Computed values

[DFT-PBE] Ge3Si (P3m1), -2.25% (0001) biaxial strain (remark: doubtful: the gap is so narrow that the bands may be crossed or inverted): computed smallest direct gap = 0.078 eV
[PET-OMat-S (machine-learned potential)] Ga2AlBSb4 (R3m): C44 = 27.87 GPa
[DFT-PBEsol] VTiHf2O8 (Cm) (remark: doubtful): directionally averaged hole effective mass (harmonic mean) = 6.082 m_e
[PET-OMat-S (machine-learned potential)] Al3Ga3Fe2 (P2/m) (remark: without LO-TO splitting): top zone-centre optical mode = 421 cm-1
[DFT-r2SCAN] PbH2 (lead dihydride) (P4_12_12) (remark: doubtful): directionally averaged hole effective mass (harmonic mean) = 2.303 m_e
[DFT-PBEsol] NiSrOTe (Cmcm): lattice parameter along the a axis = 4.447 Å, lattice parameter b = 19.22 Å, unit-cell edge length c = 3.862 Å, calculated density = 5.834 g/cm^3, average distance from each atom to its closest neighbor = 2.223 Å, shortest center-to-vertex distance in the Sr coordination polyhedron = 2.573 Å
[PBE+D3(BJ)] rock-salt copper(II) oxide: density of states N(E) averaged over approximately E_F ± 0.2 eV = 0.737 states/eV per atom, average v_F = 4.612 10⁵ m/s, energy relative to the P42/mmc phase = 122.7 meV atom⁻¹
[PBEsol+D3] AlGaP2 (Cm), -1.2% axial strain in the [010] direction: directionally averaged hole effective mass (harmonic mean) = 0.347 m_e